Simulation summary

Q: What does r2SCAN give for AgF₆Pt (space group C2/c, no. 15)?
A: The hole mass 21° off [101̄] is 2.7 m0, the hole mass 17° off [101] is 4.8 m0 and the mh* along b is 16 m0.

Task: estimate the r2SCAN result for LaO₁₁Sr₂Ta₃ (space group Immm, no. 71).
Answer: mh* along b 1.2 m0, mh* (∥ c) 2.2 m0 and hole effective mass along the a axis 20 m0

Task: estimate the r2SCAN+rVV10 result for C₂₀H₄₀Ag₂N₂O₆S₈ (space group P1̄, no. 2).
Answer: hole mass 3° off [110] 3.2 m0, mh at 18° to the (001) plane normal 7.4 m0 and hole mass 19° off [11̄0] 14 m0

Q: What does r2SCAN give for Cl₂O₂Sr₂Zn (space group I4/mmm, no. 139)?
A: The ab-plane hole mass is 0.49 m0.

Q: What does r2SCAN+rVV10 give for I₆InTc (space group C2/m, no. 12)?
A: The mh at 4° to the (001) plane normal is 1.1 m0, the mh* along b is 8.4 m0 and the hole effective mass mh* at 4° from [100] is 17 m0.

Q: What does r2SCAN give for B3AsO6 (space group C2)?
A: The hole effective mass at 3° from the normal to the bc plane is 2.5 m0, the mh* along b is 3.6 m0 and the hole effective mass at 3 degrees from the crystallographic c direction is 7.0 m0.

Task: estimate the r2SCAN+U+rVV10 result for RbCo2ScCl8 (space group C2/m).
Answer: hole effective mass at 20° from the normal to the bc plane 7.7 m0, mh* along b 10 m0 and hole effective mass at 20 degrees from the crystallographic c direction 29 m0

Q: What does r2SCAN+U give for ordered Hf₀.₅Ti₀.₅F₃ (space group R3̄m, no. 166)?
A: The ab-plane hole mass is 17 m0 and the mh* (∥ c) is 14 m0.